rhombohedral MgB [R-3m], (11-20)-oriented surface, 4.7 Å thick / DFT-HSE06 (remark: doubtful) / near-Fermi-level density of states (DOS, window half-width ≈ 0.2 eV): 0.361 states/eV per atom
tetragonal Rh2CoSn [I4/mmm], (100)-oriented surface, 6.0 Å thick / DFT (LDA) / near-Fermi-level density of states (DOS, window half-width ≈ 0.2 eV): 1.507 states/eV per atom / degree of spin polarisation around EF: -55.22 % / max. atomic spin moment ms: 1.741 μ_B
monoclinic Zr2TiMoSe8 [C2/m], atomically thin sheet, 1L / rVV10 (remark: doubtful) / near-Fermi-level density of states (DOS, window half-width ≈ 0.2 eV): 0.583 states/eV per atom
tetragonal MgTaPt2 [P4/mmm] / HISS+SOC / near-Fermi-level density of states (DOS, window half-width ≈ 0.2 eV): 0.285 states/eV per atom / average Fermi velocity: 7.721 10⁵ m/s
rhombohedral ordered Zr0.5Ti0.5C [R-3m], (11-20)-oriented surface, 4.8 Å thick / DFT-r2SCAN (remark: doubtful) / near-Fermi-level density of states (DOS, window half-width ≈ 0.2 eV): 0.476 states/eV per atom
MgHf2In3 [P4/mmm], (110) surface, 4.4 Å film / vdW-DF3-opt1 / near-Fermi-level density of states (DOS, window half-width ≈ 0.2 eV): 1.064 states/eV per atom
MoIr, film with its surfaces parallel to the (110) planes, approx. thickness: 10 Å, orientation: {100} (parent cubic basis), substitution: Cu for outermost Ir / HSEsol / near-Fermi-level density of states (DOS, window half-width ≈ 0.2 eV): 0.608 states/eV per atom
tetragonal Co2Ni3Cu2 [I4mm], (100)-oriented surface, 4.9 Å thick / DFT-PBEsol / near-Fermi-level density of states (DOS, window half-width ≈ 0.2 eV): 1.193 states/eV per atom / degree of spin polarisation around EF: -73.59 % / max. atomic spin moment ms: 1.914 μ_B